PBEsol predicts that Al4HfTiO10 (Amm2) (+2.4% biaxial strain in the (001) plane, other dimensions held) has a theoretical bandgap of 3.09 eV.

GW (G0W0@PBE) gives monoclinic HfZrS4 (P2/m) a theoretical bandgap of 1.53 eV.